Calculated properties

Crystal, Symmetry, System, Theory, Result
(100) tetragonal AgAlCu surface, #107, film thickness 6.3 Å, r2SCAN meta-GGA, E_surf 1.4 J m-2
orthorhombic Cu4La3P4, #71, "neutral vacancy on the Cu sublattice (4-fold site), 33-site supercell", HISS, "near-Fermi-level density of states (DOS, window half-width ≈ 0.4 eV) 0.274 states/eV per atom"